Relaxed structures from a DFT study of N on C's site at the C core of the Frank partial of vacancy type in SiC (P63mc)

They can include metastable forms and reference structures, such as a clean host or a free molecule. Learned potentials proposed many of the starting structures, and made any amorphous part.

The defect in the dipole's cell (C359NSi360, charge -1), relaxed in r2SCAN:
720
Lattice="15.9459 -19.0004 0.0069 16.0182 19.0004 0.1043 0 0 12.3107" pbc="T T T"
C 15.939 -9.074 0.035
C 14.206 -6.494 0.043
C 10.752 -3.74 0.034
Si 7.27 -2.279 0.033
Si 21.264 -10.88 0.051
C 21.255 -8.992 0.057
Si 19.476 -8.431 0.053
Si 24.801 -8.043 0.066
C 19.486 -6.544 0.071
Si 15.989 -5.931 0.062
Si 21.24 -5.864 0.075
C 16.043 -4.062 0.091
C 21.258 -3.998 0.093
Si 12.576 -3.355 0.075
Si 17.803 -3.437 0.101
C 17.884 -1.565 0.138
C 12.746 -1.532 0.135
Si 16.142 -0.938 0.138
Si 21.361 -0.912 0.146
C 8.968 2.831 0.102
C 14.286 3.403 0.136
C 19.487 3.423 0.146
Si 10.719 3.722 0.125
Si 21.242 3.993 0.143
Si 16.024 4.054 0.135
C 10.68 5.589 0.101
Si 7.113 5.74 0.066
C 16.005 5.928 0.114
C 21.271 5.854 0.107
Si 12.45 6.364 0.106
Si 17.766 6.575 0.112
C 7.125 7.652 0.065
C 12.466 8.245 0.091
C 17.768 8.468 0.093
Si 10.658 8.674 0.082
Si 15.991 9.08 0.091
C 10.664 10.558 0.066
Si 11.044 -0.901 0.16
C 11.058 0.894 0.198
C 16.124 0.928 0.168
Si 9.234 0.966 0.24
Si 14.384 1.542 0.168
Si 19.535 1.553 0.209
C 21.272 0.917 0.296
C 8.089 -3.469 1.428
C 25.256 0.462 1.351
C 16.77 -16.746 1.501
C 18.608 -14.188 1.545
C 13.227 -14.038 1.516
Si 15.025 -13.486 1.532
C 9.729 -11.104 1.526
Si 13.285 -10.826 1.545
C 7.95 -8.395 1.509
Si 11.519 -8.158 1.541
C 6.184 -5.676 1.498
Si 8.016 -5.29 1.474
C 2.63 -2.887 1.482
Si 4.469 -2.273 1.479
Si 24.231 -1.104 1.541
C 4.414 -0.327 1.517
Si 0.772 0.329 1.462
Si 27.181 0.531 1.491
Si 2.652 2.889 1.512
Si 20.395 -13.499 1.562
C 15.04 -11.57 1.554
C 20.396 -11.573 1.581
Si 18.604 -10.988 1.573
C 18.6 -9.09 1.587
C 13.272 -8.937 1.558
C 23.926 -8.749 1.603
Si 16.832 -8.455 1.58
Si 22.121 -8.304 1.6
C 16.851 -6.567 1.6
C 22.122 -6.436 1.611
C 11.536 -6.282 1.553
Si 18.615 -5.935 1.612
Si 13.35 -5.841 1.584
Si 23.869 -5.712 1.603
C 18.654 -4.063 1.635
C 13.419 -3.995 1.62
C 23.848 -3.891 1.6
Si 15.195 -3.423 1.635
Si 20.402 -3.403 1.639
Si 9.867 -3.08 1.582
Si 25.5 -2.978 1.596
C 29.109 -2.935 1.578
C 30.879 -0.304 1.56
C 6.31 2.348 1.574
C 27.358 2.521 1.576
Si 29.18 3.027 1.594
Si 8.021 3.292 1.631
Si 23.871 3.802 1.581
C 8.021 5.21 1.615
C 23.927 5.646 1.595
C 13.363 5.831 1.649
Si 25.749 6.002 1.611
Si 9.768 6.084 1.634
Si 15.118 6.532 1.649
Si 20.411 6.514 1.644
C 9.795 7.973 1.622
Si 7.981 8.371 1.605
C 15.121 8.42 1.632
C 20.417 8.396 1.626
Si 23.992 8.722 1.616
Si 13.327 8.935 1.627
Si 18.657 9.087 1.628
C 13.32 10.837 1.61
C 18.648 10.987 1.613
Si 11.512 11.294 1.604
Si 22.206 11.422 1.613
Si 16.864 11.639 1.611
C 11.498 13.21 1.593
C 16.849 13.561 1.596
Si 13.22 14.086 1.588
Si 18.653 14.19 1.597
Si 14.971 16.756 1.573
C 15.294 -1.558 1.676
C 20.496 -1.543 1.679
C 10.046 -1.246 1.694
Si 13.563 -0.928 1.687
Si 18.737 -0.936 1.682
C 8.799 -0.216 1.75
C 13.558 0.916 1.711
C 18.694 0.928 1.737
Si 11.805 1.48 1.734
Si 16.954 1.561 1.708
C 11.664 3.301 1.673
C 16.891 3.438 1.677
C 22.086 3.361 1.687
Si 13.395 3.977 1.671
Si 18.635 4.057 1.68
C 18.636 5.934 1.654
C 7.434 -0.945 1.752
Si 22.163 1.517 1.875
Si 6.145 0.383 1.985
Si 7.251 -2.567 2.83
Si 24.474 1.276 2.835
C 14.029 -16.691 3.027
Si 15.861 -16.094 3.044
C 8.857 -5.995 3.042
Si 5.331 -4.932 3.027
C 5.368 -2.983 3.001
C 1.646 -0.318 3.015
Si 3.454 0.318 3.027
C 15.905 -14.168 3.069
Si 17.704 -13.546 3.086
Si 12.377 -13.3 3.058
C 17.714 -11.628 3.107
C 12.383 -11.389 3.08
Si 15.94 -10.967 3.098
Si 21.261 -10.877 3.129
Si 10.637 -10.576 3.068
C 15.939 -9.073 3.113
C 21.254 -8.99 3.135
C 10.609 -8.693 3.077
Si 14.182 -8.37 3.104
Si 19.475 -8.43 3.131
Si 24.8 -8.043 3.143
Si 8.856 -7.871 3.055
C 14.207 -6.495 3.123
C 19.486 -6.543 3.148
C 24.803 -6.171 3.141
Si 15.989 -5.931 3.141
Si 10.677 -5.596 3.096
Si 26.524 -5.272 3.139
C 10.744 -3.74 3.136
Si 22.995 -3.316 3.137
C 26.494 -3.342 3.133
Si 28.157 -2.336 3.111
C 23.159 -1.42 3.112
C 28.05 -0.271 3.054
Si 29.948 0.356 3.096
C 3.548 2.263 3.06
Si 5.358 2.994 3.092
C 24.691 3.093 3.099
Si 26.537 3.324 3.123
C 5.353 4.926 3.108
C 26.596 5.245 3.147
Si 7.109 5.752 3.144
Si 23.069 6.331 3.145
C 7.123 7.659 3.142
C 10.664 10.558 3.144
Si 14.176 11.549 3.146
C 14.148 13.491 3.131
C 19.538 13.516 3.138
Si 15.931 14.188 3.131
C 15.893 16.116 3.118
Si 17.714 16.754 3.118
Si 21.24 -5.864 3.153
C 16.043 -4.061 3.17
C 21.259 -3.998 3.17
Si 12.568 -3.354 3.164
Si 17.803 -3.437 3.18
C 17.882 -1.564 3.216
C 12.708 -1.527 3.226
Si 10.989 -0.906 3.246
Si 16.14 -0.937 3.217
Si 21.363 -0.912 3.224
C 16.121 0.928 3.244
Si 14.378 1.542 3.242
C 8.951 2.82 3.178
C 14.286 3.403 3.212
C 19.488 3.423 3.224
Si 10.705 3.716 3.201
Si 21.243 3.993 3.221
Si 16.024 4.054 3.212
C 10.675 5.586 3.178
C 16.005 5.928 3.191
C 21.271 5.853 3.185
Si 12.447 6.362 3.183
Si 17.766 6.574 3.189
C 12.465 8.244 3.168
C 23.074 8.202 3.154
C 17.768 8.467 3.17
Si 10.657 8.674 3.159
Si 21.321 8.961 3.163
Si 15.99 9.078 3.168
C 21.307 10.848 3.154
C 15.976 10.982 3.151
Si 19.545 11.597 3.152
Si 9.135 0.925 3.304
C 10.985 0.886 3.274
Si 19.537 1.553 3.286
C 21.274 0.917 3.374
Si 6.077 0.434 4.367
C 25.255 0.462 4.429
Si 7.985 -5.239 4.547
C 8.015 -3.348 4.484
Si 4.451 -2.284 4.538
C 16.756 -16.745 4.586
C 18.6 -14.181 4.629
C 13.227 -14.039 4.595
Si 15.025 -13.486 4.611
C 15.04 -11.569 4.633
C 9.728 -11.104 4.604
Si 13.284 -10.825 4.623
C 13.271 -8.937 4.637
C 7.945 -8.398 4.592
Si 11.519 -8.157 4.622
C 11.536 -6.281 4.636
C 6.173 -5.675 4.572
C 2.619 -2.896 4.55
Si 24.232 -1.104 4.619
C 4.334 -0.336 4.562
C 30.862 -0.306 4.648
Si 0.742 0.329 4.557
Si 27.18 0.53 4.57
C 6.266 2.406 4.644
Si 2.634 2.898 4.598
Si 20.384 -13.481 4.654
C 20.392 -11.563 4.666
Si 18.601 -10.984 4.653
C 18.598 -9.087 4.665
C 23.926 -8.747 4.682
Si 16.831 -8.453 4.658
Si 22.12 -8.303 4.678
C 16.851 -6.566 4.678
C 22.122 -6.435 4.689
Si 18.615 -5.935 4.689
Si 13.35 -5.84 4.664
Si 23.869 -5.712 4.681
C 18.655 -4.062 4.713
C 13.418 -3.993 4.7
C 23.848 -3.891 4.678
Si 15.194 -3.422 4.713
Si 20.403 -3.403 4.716
Si 9.828 -3.038 4.66
Si 25.501 -2.978 4.674
C 29.105 -2.937 4.657
C 27.358 2.52 4.654
Si 29.179 3.026 4.674
Si 8.008 3.3 4.7
C 11.663 3.302 4.742
Si 23.871 3.801 4.659
Si 13.395 3.977 4.744
C 8.017 5.216 4.691
C 23.927 5.646 4.673
C 13.363 5.831 4.725
C 18.636 5.934 4.731
Si 25.749 6.002 4.689
Si 9.767 6.087 4.71
Si 15.118 6.532 4.726
Si 20.411 6.513 4.722
C 9.794 7.975 4.699
Si 7.98 8.373 4.683
C 15.121 8.42 4.71
C 20.416 8.394 4.706
Si 23.991 8.72 4.697
Si 13.327 8.935 4.704
Si 18.655 9.083 4.707
C 13.32 10.836 4.688
C 18.644 10.981 4.693
Si 11.512 11.293 4.681
Si 22.206 11.419 4.691
Si 16.861 11.636 4.688
C 11.497 13.21 4.672
C 16.842 13.557 4.673
Si 13.218 14.084 4.667
Si 18.643 14.181 4.671
Si 14.964 16.753 4.654
C 15.287 -1.556 4.752
C 20.497 -1.543 4.755
C 9.951 -1.204 4.812
Si 13.555 -0.925 4.761
Si 18.738 -0.936 4.758
C 13.545 0.919 4.778
C 18.695 0.929 4.813
Si 11.788 1.481 4.798
Si 16.955 1.562 4.782
C 16.891 3.438 4.754
C 22.086 3.362 4.765
Si 18.635 4.058 4.757
C 8.724 -0.091 4.959
Si 22.164 1.517 4.952
C 7.244 -0.546 5.482
Si 7.177 -2.495 5.939
Si 24.474 1.276 5.914
C 14.026 -16.691 6.109
Si 15.857 -16.093 6.128
Si 12.376 -13.298 6.137
Si 10.634 -10.572 6.146
Si 8.849 -7.852 6.128
C 8.842 -5.959 6.108
Si 5.322 -4.936 6.103
C 5.345 -2.989 6.072
C 1.659 -0.317 6.096
C 28.048 -0.272 6.137
Si 3.481 0.32 6.092
C 3.546 2.262 6.135
C 15.903 -14.167 6.15
Si 17.701 -13.544 6.169
C 17.713 -11.627 6.188
C 12.381 -11.387 6.158
Si 15.939 -10.966 6.177
Si 21.26 -10.875 6.211
C 15.938 -9.073 6.191
C 21.254 -8.988 6.215
C 10.603 -8.685 6.154
Si 14.182 -8.369 6.181
Si 19.475 -8.429 6.209
Si 24.8 -8.043 6.222
C 14.208 -6.494 6.201
C 19.487 -6.543 6.226
C 24.803 -6.171 6.22
Si 15.989 -5.93 6.218
Si 21.241 -5.864 6.231
Si 10.67 -5.581 6.168
Si 26.524 -5.272 6.217
C 16.045 -4.061 6.246
C 21.259 -3.998 6.248
C 10.725 -3.72 6.201
Si 12.56 -3.346 6.236
Si 22.996 -3.316 6.215
C 26.494 -3.342 6.212
Si 28.157 -2.336 6.191
C 23.159 -1.42 6.189
Si 29.943 0.355 6.182
C 8.968 2.852 6.249
Si 5.356 2.982 6.165
C 24.691 3.093 6.178
Si 26.537 3.324 6.202
C 5.352 4.923 6.191
C 26.595 5.245 6.225
Si 7.106 5.752 6.223
Si 23.069 6.331 6.224
C 7.123 7.659 6.221
C 12.466 8.247 6.246
C 23.073 8.203 6.234
C 17.767 8.467 6.249
Si 10.658 8.675 6.237
Si 21.321 8.963 6.242
Si 15.99 9.078 6.246
C 10.664 10.558 6.222
C 21.306 10.852 6.233
C 15.976 10.982 6.231
Si 14.176 11.549 6.224
Si 19.543 11.595 6.229
C 14.148 13.491 6.209
C 19.533 13.515 6.214
Si 15.931 14.188 6.21
C 15.896 16.117 6.196
Si 17.72 16.756 6.197
Si 17.804 -3.437 6.256
C 17.883 -1.564 6.291
C 12.701 -1.52 6.299
Si 10.984 -0.888 6.327
Si 16.141 -0.937 6.29
Si 21.363 -0.912 6.301
C 16.12 0.929 6.315
Si 14.377 1.544 6.311
C 14.286 3.405 6.286
C 19.487 3.424 6.301
Si 10.718 3.728 6.273
Si 21.242 3.993 6.299
Si 16.024 4.054 6.288
C 10.681 5.593 6.254
C 16.005 5.929 6.268
C 21.27 5.853 6.264
Si 12.45 6.365 6.26
Si 17.766 6.574 6.267
C 11.023 0.903 6.366
Si 9.197 0.996 6.417
Si 19.537 1.553 6.363
C 21.274 0.917 6.451
Si 6.305 0.271 7.342
C 25.254 0.462 7.508
C 6.172 -5.663 7.648
Si 7.979 -5.208 7.625
C 8.003 -3.301 7.559
C 2.633 -2.892 7.629
Si 4.469 -2.291 7.613
C 4.462 -0.338 7.562
Si 0.765 0.329 7.638
C 16.763 -16.746 7.667
C 18.603 -14.185 7.708
C 13.225 -14.037 7.674
Si 15.024 -13.485 7.69
Si 20.39 -13.49 7.734
C 15.039 -11.568 7.711
C 20.394 -11.568 7.747
C 9.727 -11.101 7.681
Si 18.602 -10.985 7.733
Si 13.283 -10.823 7.701
C 18.599 -9.089 7.743
C 13.269 -8.935 7.713
Si 16.832 -8.454 7.736
C 7.946 -8.385 7.667
Si 11.516 -8.151 7.697
C 11.531 -6.274 7.707
Si 13.348 -5.838 7.738
Si 9.827 -3.02 7.738
C 29.109 -2.935 7.736
Si 24.231 -1.104 7.697
C 30.875 -0.305 7.73
Si 27.179 0.531 7.65
C 6.321 2.322 7.656
C 27.357 2.52 7.733
Si 2.643 2.893 7.674
Si 23.871 3.802 7.737
Si 13.221 14.086 7.746
Si 14.972 16.755 7.735
C 23.926 -8.748 7.76
Si 22.121 -8.303 7.757
C 16.852 -6.567 7.755
C 22.122 -6.435 7.768
Si 18.616 -5.935 7.767
Si 23.869 -5.711 7.759
C 18.656 -4.063 7.79
C 13.416 -3.991 7.77
C 23.848 -3.891 7.756
Si 15.195 -3.421 7.787
Si 20.403 -3.403 7.794
Si 25.5 -2.978 7.753
C 15.294 -1.557 7.823
C 20.498 -1.543 7.832
Si 13.566 -0.923 7.832
Si 18.738 -0.936 7.834
Si 29.178 3.027 7.754
Si 8.027 3.302 7.769
C 11.672 3.311 7.819
C 16.89 3.439 7.831
C 22.085 3.362 7.843
Si 13.402 3.982 7.821
Si 18.635 4.058 7.835
C 8.022 5.216 7.767
C 23.927 5.646 7.751
C 13.367 5.835 7.803
C 18.636 5.935 7.81
Si 25.748 6.004 7.767
Si 9.771 6.088 7.787
Si 15.12 6.534 7.804
Si 20.411 6.514 7.8
C 9.795 7.975 7.777
Si 7.981 8.372 7.761
C 15.122 8.421 7.788
C 20.416 8.397 7.784
Si 23.992 8.727 7.773
Si 13.328 8.936 7.783
Si 18.655 9.085 7.786
C 13.321 10.838 7.766
C 18.646 10.984 7.772
Si 11.512 11.294 7.76
Si 22.207 11.428 7.769
Si 16.862 11.638 7.767
C 11.498 13.211 7.75
C 16.847 13.56 7.752
Si 18.648 14.184 7.751
C 9.976 -1.19 7.893
C 13.569 0.92 7.856
C 18.694 0.929 7.888
Si 11.823 1.493 7.881
Si 16.954 1.562 7.858
C 8.78 -0.072 8.046
Si 22.162 1.517 8.031
C 7.31 -0.534 8.639
Si 24.472 1.276 8.992
Si 7.22 -2.48 9.094
Si 3.58 0.319 9.147
C 14.03 -16.69 9.186
Si 15.863 -16.093 9.205
C 15.904 -14.168 9.228
Si 17.704 -13.548 9.246
Si 12.375 -13.297 9.214
C 12.38 -11.385 9.235
Si 10.633 -10.569 9.223
C 10.601 -8.681 9.229
Si 8.847 -7.838 9.205
C 8.838 -5.939 9.186
Si 10.67 -5.575 9.242
Si 5.333 -4.922 9.188
C 5.37 -2.977 9.158
C 1.724 -0.315 9.163
C 28.052 -0.27 9.214
C 3.579 2.251 9.202
Si 5.396 2.923 9.217
C 17.713 -11.63 9.265
Si 15.94 -10.967 9.255
Si 21.263 -10.878 9.289
C 15.939 -9.073 9.268
C 21.255 -8.991 9.292
Si 14.182 -8.369 9.257
Si 19.476 -8.43 9.287
Si 24.801 -8.043 9.3
C 14.208 -6.494 9.274
C 19.487 -6.543 9.304
C 24.803 -6.171 9.297
Si 15.99 -5.931 9.294
Si 21.24 -5.864 9.309
Si 26.525 -5.271 9.295
C 16.045 -4.062 9.321
C 21.259 -3.998 9.326
C 10.733 -3.719 9.271
Si 17.804 -3.437 9.333
Si 12.566 -3.347 9.309
Si 22.995 -3.316 9.293
C 26.495 -3.341 9.29
Si 28.159 -2.335 9.269
C 23.158 -1.419 9.267
Si 29.952 0.356 9.26
C 8.982 2.853 9.325
C 24.69 3.094 9.255
Si 26.536 3.325 9.28
C 5.373 4.886 9.255
C 26.595 5.246 9.303
C 10.684 5.594 9.332
Si 7.114 5.744 9.3
C 16.006 5.929 9.347
C 21.27 5.854 9.341
Si 23.069 6.332 9.3
Si 12.452 6.367 9.338
Si 17.766 6.575 9.345
C 7.125 7.654 9.298
C 12.467 8.247 9.324
C 23.073 8.204 9.308
C 17.768 8.469 9.328
Si 10.659 8.675 9.315
Si 21.322 8.967 9.319
Si 15.991 9.08 9.325
C 10.664 10.558 9.3
C 21.31 10.859 9.312
C 15.978 10.985 9.31
Si 14.178 11.552 9.303
Si 19.547 11.602 9.308
C 14.153 13.495 9.288
C 19.542 13.523 9.293
Si 15.938 14.193 9.289
C 15.911 16.122 9.275
Si 17.744 16.759 9.278
C 17.886 -1.564 9.367
C 12.73 -1.523 9.37
Si 11.024 -0.887 9.398
Si 16.146 -0.937 9.366
Si 21.361 -0.912 9.379
C 11.063 0.907 9.44
C 16.127 0.929 9.394
Si 14.388 1.544 9.392
Si 19.534 1.553 9.441
C 14.288 3.405 9.366
C 19.486 3.423 9.379
Si 10.728 3.731 9.352
Si 21.242 3.993 9.376
Si 16.025 4.055 9.367
C 21.271 0.917 9.529
Si 9.245 1.004 9.485
Si 6.406 0.259 10.434
C 25.254 0.462 10.585
C 16.778 -16.747 10.739
C 13.226 -14.037 10.75
C 7.946 -8.391 10.739
C 6.183 -5.65 10.732
Si 7.99 -5.18 10.724
C 8.022 -3.278 10.703
C 2.655 -2.882 10.713
Si 4.509 -2.281 10.708
C 4.547 -0.334 10.659
Si 0.797 0.329 10.706
Si 27.18 0.531 10.726
C 6.352 2.298 10.745
Si 2.662 2.884 10.747
C 18.612 -14.193 10.781
Si 15.024 -13.485 10.766
Si 20.403 -13.513 10.804
C 15.039 -11.569 10.788
C 20.399 -11.582 10.819
C 9.727 -11.101 10.758
Si 18.606 -10.991 10.808
Si 13.284 -10.824 10.778
C 18.601 -9.092 10.82
C 13.271 -8.936 10.79
C 23.927 -8.749 10.837
Si 16.833 -8.456 10.813
Si 22.122 -8.303 10.834
Si 11.519 -8.154 10.771
C 16.852 -6.567 10.832
C 22.122 -6.435 10.845
C 11.537 -6.279 10.778
Si 18.615 -5.935 10.845
Si 13.351 -5.84 10.813
Si 23.87 -5.711 10.837
C 13.422 -3.994 10.844
C 23.848 -3.891 10.833
Si 9.84 -3.028 10.817
Si 25.5 -2.978 10.83
C 29.113 -2.933 10.812
Si 24.231 -1.104 10.775
C 30.892 -0.303 10.8
C 27.357 2.521 10.81
Si 29.179 3.028 10.829
Si 23.87 3.802 10.814
C 8.027 5.211 10.846
C 23.927 5.647 10.828
Si 25.748 6.004 10.844
Si 7.982 8.37 10.839
Si 23.991 8.726 10.847
C 13.321 10.838 10.844
Si 11.513 11.294 10.837
Si 22.212 11.437 10.85
Si 16.866 11.642 10.846
C 11.499 13.211 10.827
C 16.855 13.565 10.831
Si 13.222 14.087 10.823
Si 18.661 14.194 10.833
Si 14.978 16.758 10.809
C 18.655 -4.063 10.868
Si 15.198 -3.422 10.863
Si 20.402 -3.403 10.872
C 15.304 -1.559 10.901
C 20.496 -1.543 10.911
C 10.04 -1.206 10.946
Si 13.579 -0.925 10.91
Si 18.737 -0.936 10.914
C 13.58 0.919 10.938
Si 16.954 1.561 10.939
Si 8.037 3.295 10.851
C 11.672 3.309 10.903
C 16.89 3.438 10.91
C 22.085 3.362 10.92
Si 13.402 3.981 10.903
Si 18.635 4.058 10.913
C 13.367 5.834 10.881
C 18.636 5.934 10.887
Si 9.772 6.086 10.866
Si 15.12 6.534 10.882
Si 20.411 6.514 10.877
C 9.796 7.973 10.855
C 15.122 8.421 10.866
C 20.417 8.397 10.86
Si 13.328 8.936 10.861
Si 18.657 9.088 10.864
C 18.649 10.99 10.851
C 18.694 0.928 10.969
Si 11.836 1.491 10.964
C 8.844 -0.126 11.066
Si 22.162 1.517 11.108
N 7.472 -0.665 11.386
Si 24.473 1.276 12.069
C 1.732 -0.314 12.237
Si 3.603 0.323 12.244
C 14.032 -16.69 12.259
Si 15.866 -16.094 12.276
C 15.906 -14.168 12.302
Si 17.706 -13.55 12.318
Si 12.376 -13.298 12.291
C 17.714 -11.631 12.34
C 12.382 -11.388 12.312
Si 15.94 -10.968 12.331
Si 10.637 -10.574 12.3
C 10.609 -8.691 12.306
Si 14.182 -8.37 12.335
Si 8.857 -7.863 12.275
C 8.86 -5.987 12.25
Si 10.68 -5.592 12.316
Si 5.363 -4.887 12.272
C 5.404 -2.917 12.263
Si 28.159 -2.334 12.344
C 23.158 -1.42 12.345
C 28.053 -0.27 12.287
Si 29.954 0.357 12.329
C 3.586 2.249 12.283
Si 5.407 2.899 12.308
C 24.69 3.093 12.332
C 5.377 4.876 12.335
C 24.803 -6.171 12.375
Si 26.525 -5.271 12.372
Si 22.995 -3.316 12.371
C 26.495 -3.341 12.366
Si 26.536 3.325 12.356
C 26.595 5.246 12.38
Si 23.069 6.332 12.377
C 23.075 8.204 12.385
Si 21.322 8.965 12.394
C 21.311 10.854 12.385
C 15.978 10.984 12.385
Si 14.178 11.552 12.38
Si 19.555 11.611 12.386
C 14.153 13.495 12.364
C 19.56 13.539 12.374
Si 15.938 14.194 12.365
C 15.909 16.124 12.351
Si 17.743 16.761 12.352
